crystal  space group  system  method  largest atomic spin magnetic moment [Bohr magnetons]
Co1 Cr1 Li2 O4  C2/m, no. 12  +1.5% [001] uniaxial strain  HSE06  2.822
FeCu3C6N6  P-31m  -0.5% biaxial strain in the (11-20) plane  HSE06  0.947